formula & system & method & remark & VBM depth below vacuum [eV] \\
\hline
tungsten(IV) telluride & ultrathin sheet & rev-vdW-DF2 & - & 4.73 \\
tin(IV) oxide & ultrathin sheet & rVV10 & - & 8.51 \\
SnMgO2 & sheet, +1.5% uniaxial strain along a shortest lattice vector & DFT-PBE & doubtful & 3.69 \\
Sn$_{2}$S$_{3}$Se & ultrathin sheet, biaxially strained in plane by +2% & rSCAN & doubtful & 6.76 \\
NiO$_{8}$Cl$_{2}$ & ultrathin sheet, biaxially strained in plane by +0.5% & RPBE+U & - & 8.77 \\
Ga3P2N & sheet & DFT-PBE & - & 4.88 \\
MoSe2 & sheet, +1.2% uniaxial strain in its plane, at right angles to a shortest lattice vector & DFT (LDA) & - & 5.42 \\
Mo$_{3}$S$_{5}$Te & ultrathin sheet, biaxially strained in plane by +2% & DFT-PBE & doubtful & 5.17 \\